Calculations on a surface Mo atom (bonded to 10 Mo, and to S of the adsorbate; level with the adsorbate-free surface's top heavy atom) beside intact adsorbed thiophene on pristine Mo(110) (at a coverage of 0.89/nm²) with PBEsol ΔSCF on r2SCAN+rVV10 geometries (remark: its lab check passed, but had no case like this; at best metastable, as a reacted form is lower) yield a core-level Mo 3d5/2 binding energy (from the Fermi level, calibrated to one measured line) of 227.72 eV and a core-level Mo 3d5/2 binding-energy shift (relative to the substrate's own line) of -0.18 eV.